Compound & Case & Method & Remark & Result \\
\hline
clean Si-Co-Si trilayer-terminated CoSi2(111) & N atom (bonded to 2 C and Hf, and to Si of the surface; one of 3 alike) of intact adsorbed Hf(NEtMe)4, adsorbed at a surface density of 0.91 × 10¹⁴ per cm² & r2SCAN+rVV10 & - & shortest bond length N-C 1.48 Å; longest bond length N-C 1.50 Å; bond length N-Hf 2.29 Å; bond length N-Si (to the surface) 1.87 Å; height above the adsorbate-free surface's top heavy atom 1.9 Å \\
amorphous SiO2 with 4.1 OH groups/nm² & N atom (in C2H6NSi; bonded to 2 C and Si; accepting an H bond from O) of the adsorbed product of the step O-SiH(NMe2)2* → O-SiH(NMeCH2)* + HNMe2 (earlier: SiH(NMe2)3 binds at O-H and loses NMe2 as HNMe2), adsorbed at a surface density of 0.69 × 10¹⁴ per cm² & r2SCAN+rVV10 & one small patch, and a learned potential made the glass; the surface is metastable, as it has a lower form; the product may have lower forms & shortest bond length N-C 1.47 Å; longest bond length N-C 1.54 Å; bond length N-Si 1.74 Å; hydrogen-bond length from H to its acceptor (accepted from O) 1.56 Å; height above the adsorbate-free surface's top heavy atom 0.0 Å \\
gaseous bis(1-dimethylamino-2-methyl-2-propoxo)nickel (Ni(dmamp)2) & N atom (bonded to 3 C and Ni; one of 2 alike), one molecule in free space & r2SCAN+rVV10 & - & shortest bond length N-C 1.48 Å; longest bond length N-C 1.50 Å; bond length N-Ni 1.92 Å \\
amorphous InGaZnO4 with 6.9 OH groups/nm² & N atom (bonded to 2 C and Hf, and to Ga of the surface) of intact adsorbed HfCp(NMe2)3, adsorbed at a surface density of 0.86 × 10¹⁴ per cm² & r2SCAN+rVV10 & one small patch, and a learned potential made the glass; the surface is metastable, as it has a lower form & shortest bond length N-C 1.47 Å; longest bond length N-C 1.48 Å; bond length N-Hf 2.31 Å; bond length N-Ga (to the surface) 1.99 Å; height above the adsorbate-free surface's top heavy atom 1.2 Å \\
hydroxylated (111) surface of bixbyite-type In2O3 with a bridging OH coverage of 3.4 nm⁻² & N atom (in C9H24HfN3; bonded to 2 C and Hf) of the adsorbed product of the step O-H* + Hf(NEtMe)4 → O-Hf(NEtMe)3* + HNEtMe, adsorbed at a surface density of 0.56 × 10¹⁴ per cm² & r2SCAN+rVV10 & the product may have lower forms & shortest bond length N-C 1.45 Å; longest bond length N-C 1.46 Å; bond length N-Hf 2.06 Å; height above the adsorbate-free surface's top heavy atom 3.4 Å \\
hydroxylated β-Ga2O3(010) (5.8 terminal OH/nm², 5.8 bridging OH/nm²) & N atom (in C9H24HfN3; bonded to 2 C and Hf; one of 3 alike) of the adsorbed product of the step O-H* + Hf(NEtMe)4 → O-Hf(NEtMe)3* + HNEtMe, adsorbed at a surface density of 0.73 × 10¹⁴ per cm² & r2SCAN+rVV10 & the product may have lower forms & shortest bond length N-C 1.45 Å; longest bond length N-C 1.46 Å; bond length N-Hf 2.08 Å; height above the adsorbate-free surface's top heavy atom 1.3 Å \\
bare RuAl(110) & N atom (in C6H18N3Si; bonded to 2 C and Si, and to Ru of the surface) of reacted SiH(NMe2)3 (split into C6H18N3Si (on Ru) and H (on Ru)), coverage 1.00 per nm² & r2SCAN+rVV10 & other products may be lower & shortest bond length N-C 1.47 Å; longest bond length N-C 1.48 Å; bond length N-Si 1.86 Å; bond length N-Ru (to the surface) 2.25 Å; height above the adsorbate-free surface's top heavy atom 2.4 Å \\
hydroxylated monoclinic HfO2(-111), with 2.3 terminal OH and 2.3 bridging OH per nm² & N atom (bonded to 2 C and Hf, and to Hf of the surface; one of 2 alike) of intact adsorbed Hf(NEtMe)4, coverage 0.76 per nm² & r2SCAN+rVV10 & - & shortest bond length N-C 1.48 Å; longest bond length N-C 1.49 Å; bond length N-Hf 2.37 Å; bond length N-Hf (to the surface) 2.38 Å; height above the adsorbate-free surface's top heavy atom 0.9 Å \\
Ru(0001) surface with a 1/4 ML p(2×2) oxygen adlayer in hcp hollow sites & N atom (in C2H6N; bonded to 2 C, and to 2 Ru of the surface) of the adsorbed product of the step Ti(NMe2)4 → Ti(NMe2)3* + NMe2*, adsorbed at a surface density of 0.99 × 10¹⁴ per cm² & r2SCAN+rVV10 & the product may have lower forms & shortest bond length N-C 1.46 Å; longest bond length N-C 1.47 Å; shortest bond length N-Ru (to the surface) 2.10 Å; longest bond length N-Ru (to the surface) 2.13 Å; height above the adsorbate-free surface's top heavy atom 0.6 Å \\
bare α-Al2O3(0001) & N atom (in C2H6N; bonded to 2 C, and to Al of the surface) of the adsorbed product of the step SiMe3(NMe2) → SiMe3* + NMe2*, coverage 0.73 per nm² & r2SCAN+rVV10 & the product may have lower forms & shortest bond length N-C 1.44 Å; longest bond length N-C 1.45 Å; bond length N-Al (to the surface) 1.82 Å; height above the adsorbate-free surface's top heavy atom 2.3 Å \\
a-Si3N4 with 4.3 NH2 sites and 4.3 NH sites per nm² of surface & N atom (bonded to 2 C and Ti; one of 3 alike) of intact adsorbed Ti(NMe2)4, adsorbed at a surface density of 0.86 × 10¹⁴ per cm² & r2SCAN+rVV10 & one small patch, and a learned potential made the glass; the surface is metastable, as it has a lower form; partly dissociated, with a bond stretched by over 18%; a bond of the surface opens & shortest bond length N-C 1.44 Å; longest bond length N-C 1.45 Å; bond length N-Ti 1.91 Å; height above the adsorbate-free surface's top heavy atom 1.8 Å \\